At the HSE06 hybrid DFT level, triclinic ordered CaC2N2Se0.5S1.5 (P1) (remark: doubtful: the cell and its end members may not have kept one structure) shows an enthalpy of mixing ΔH_mix from the C2/c end members CaC2N2S2 and CaC2N2Se2 of 1.534 meV/atom.

According to r2SCAN meta-GGA, monoclinic Au2Te2S (C2/m) has a formation energy per atom of 0.00 eV per atom.